trigonal Hg4S2SeTe (#156), -1% (11-20) biaxial strain | PBE | ε_zz (z normal to the (11-20) plane): 1.143 %
rhombohedral IrCo (#166), -1.6% (11-20) biaxial strain | PBEsol | ε_zz (z normal to the (11-20) plane): 0.963 %
rhombohedral HfWC2 (#166), -1.2% (11-20) biaxial strain | r2SCAN | ε_zz (z normal to the (11-20) plane): 0.726 %
trigonal Ga3Al2InN3P3 (#157), -1.5% (11-20) biaxial strain | PBE | ε_zz (z normal to the (11-20) plane): 1.043 %
C3Si2 (R3m), -3% biaxial strain in the (11-20) plane | PBEsol | ε_zz (z normal to the (11-20) plane): 1.318 %
Nb2AlC MAX phase, +2% (11-20) biaxial strain | PBEsol | ε_zz (z normal to the (11-20) plane): -1.233 %
trigonal PtNiAl3 (#156), -0.5% (11-20) biaxial strain | PBEsol | ε_zz (z normal to the (11-20) plane): 0.381 %
rhombohedral NiAg (#166), +2% (11-20) biaxial strain | PBE | ε_zz (z normal to the (11-20) plane): -1.490 %
GaSe (P63/mmc), +2% biaxial strain in the (11-20) plane | PBE | ε_zz (z normal to the (11-20) plane): -1.242 %
trigonal CdZnSSe (#156), -1.5% (11-20) biaxial strain | r2SCAN | ε_zz (z normal to the (11-20) plane): 1.628 %
TiNb2MoN4 (P3m1), +1% biaxial strain in the (11-20) plane | r2SCAN | ε_zz (z normal to the (11-20) plane): -0.672 %
LaLuAl2O6 (P-3m1), +1.5% biaxial strain in the (11-20) plane | r2SCAN | ε_zz (z normal to the (11-20) plane): -1.855 %
GaAl3O6 (R3), +1.5% biaxial strain in the (11-20) plane | PBEsol | ε_zz (z normal to the (11-20) plane): -0.950 %
hexagonal MnMoN2 (#187), +2% (11-20) biaxial strain | PBEsol | ε_zz (z normal to the (11-20) plane): -1.062 %
LaFeNi4 (P-6m2), +1.2% biaxial strain in the (11-20) plane | PBEsol | ε_zz (z normal to the (11-20) plane): -1.155 %
trigonal MgCdHgSe3 (#156), -0.8% (11-20) biaxial strain | r2SCAN | ε_zz (z normal to the (11-20) plane): 0.801 %